First-principles data

MnNi₄Zn₃ (011̄8) surface (space group No. 166) | PET-MAD, on structures that it relaxed and DFT didn't (remark: on (01−18), S nearest to Mn, H to Ni) | dissociation barrier of adsorbed H₂S (MLIP, on MLIP-relaxed structures): 0.16 eV | energy of the H₂S dissociation transition state, optimised and evaluated with a machine-learned interatomic potential: -0.95 eV